Simulation summary

At the PBEsol on HSE06 geometries level, the (Sc_Ga + Mn_Ga) complex in α-gallium nitride (charge -1, spin 5/2, about Cs symmetry, nucleus: Ga with 4 N at 1.91 to 1.96 Å, 3.21 Å from the atom with the most spin, mean of 4 alike) shows a ⁶⁹Ga quadrupole coupling constant of -10.2 MHz and a Voronoi atomic spin population ρ of 0.013 electrons.